Calculated properties

Compound & System & Theory & Minimum Co–C bond length [Å] & max. Co-C bond distance [Å] & Height h above the top non-H atom of the adsorbate-free slab [Å] \\
\hline
α-cristobalite SiO2(101) with 4.9 single silanols per nm² & Co atom (in a molecule with no bond to the surface; bonded to 7 C) of intact adsorbed CoCp(CO)2, coverage 0.61 per nm² & r2SCAN+rVV10 & 1.71 & 2.09 & 2.3 \\